First-principles data

We ran r2SCAN meta-GGA on Cu2Al3 (space group P-3m1) (-1% uniaxial strain along [11-20]) (remark: without LO-TO splitting) and found that its highest optical phonon frequency at Γ is 360 1/cm.